compound; symmetry; method; remark; excess enthalpy over a mechanical mixture of P3m1 Cd2Cl3Br and P3m1 Zn2Cl3Br [meV/atom]
ZnCd3Cl6Br2; P3m1; PBE+D3(BJ); doubtful: the cell and its end members may not have kept one structure; 10.94